Computed values

According to rev-vdW-DF2, a single Zr-for-Co substitution 2.1 Å under the mixed Al–Co termination of CoAl(110) has a vertical position of Zr above the clean surface's outermost atoms of -1.64 Å, an off-site relaxation distance of zirconium of 0.50 Å, a minimum Zr–Co interatomic distance of 2.44 Å, a minimum Zr–Al interatomic distance of 2.66 Å, a Bader net atomic charge Q(Zr) of 0.89 e and a maximum displacement of the host atoms of 0.64 Å.

According to rev-vdW-DF2, a single Zr-for-Co substitution in the top atomic plane of a ferromagnetic Co(0001) slab has a vertical position of Zr above the clean surface's outermost atoms of 0.58 Å, an off-site relaxation distance of zirconium of 0.58 Å, a minimum Zr–Co interatomic distance of 2.60 Å, a Bader net atomic charge Q(Zr) of 1.22 e, a change in the slab's total magnetization of -4.3 Bohr magnetons and a maximum displacement of the host atoms of 0.06 Å.

At the rev-vdW-DF2 level, Zr-doped Mo(111) (one substitutional dopant, site 0.7 Å below the surface) shows a vertical position of Zr above the clean surface's outermost atoms of -0.47 Å, an off-site relaxation distance of zirconium of 0.26 Å, a minimum Zr–Mo interatomic distance of 2.76 Å, a Bader net atomic charge Q(Zr) of 0.85 e and a maximum displacement of the host atoms of 0.23 Å.

According to rev-vdW-DF2, Zr-doped Al(111) (one substitutional dopant, site 4.7 Å below the surface) has a vertical position of Zr above the clean surface's outermost atoms of -4.75 Å, an off-site relaxation distance of zirconium of 0.05 Å, a minimum Zr–Al interatomic distance of 2.88 Å, a Bader net atomic charge Q(Zr) of 0.67 e and a maximum displacement of the host atoms of 0.06 Å.